PdBaSi2 (Pmmn, #59)
functional: r²SCAN
Re(ε) at 633 nm: 5.7
ε″(633 nm): 12

Sn3Rh4La2Sb (P-4m2, #115)
functional: r²SCAN
Re(ε) at 633 nm: -0.34
ε″(633 nm): 13

GaCo2Mg (P4/mmm, #123)
functional: r²SCAN
Re(ε) at 633 nm: 2.1
ε″(633 nm): 19

AlAu6Ge (I4/mmm, #139)
functional: r²SCAN
Re(ε) at 633 nm: -13
ε″(633 nm): 23

SnGaIn4 (C2/m, #12)
functional: r²SCAN
Re(ε) at 633 nm: -34
ε″(633 nm): 29

Pt5BaGe2 (Immm, #71)
functional: r²SCAN
Re(ε) at 633 nm: -1.3
ε″(633 nm): 21

Tl2YBa (P4/mmm, #123)
functional: r²SCAN
Re(ε) at 633 nm: -8.0
ε″(633 nm): 21

IrNiTi4 (P4/mmm, #123)
functional: r²SCAN
Re(ε) at 633 nm: 3.6
ε″(633 nm): 29

Zn3PtRh2Zr3 (P-62m, #189)
functional: r²SCAN
Re(ε) at 633 nm: 3.1
ε″(633 nm): 21

NiCuAs2 (P-3m1)
functional: r²SCAN
Re(ε) at 633 nm: -18
ε″(633 nm): 23

YMg9Zn2 (I41/amd)
functional: r²SCAN
Re(ε) at 633 nm: -19
ε″(633 nm): 22

PtTe2 (Pnma, #62)
functional: r2SCAN+rVV10
Re(ε) at 633 nm: -1.6
ε″(633 nm): 26

Al8ScY3 (R3m, #160)
functional: r²SCAN
Re(ε) at 633 nm: 2.6
ε″(633 nm): 37

AlZn2Pt3 (P-3m1, #164)
functional: r²SCAN
Re(ε) at 633 nm: -7.7
ε″(633 nm): 8.4

Ba5Ga5Pb (P-6m2)
functional: r²SCAN
Re(ε) at 633 nm: 3.7
ε″(633 nm): 21

Ru2SbTe3 (Pm, #6)
functional: r²SCAN
Re(ε) at 633 nm: 18
ε″(633 nm): 15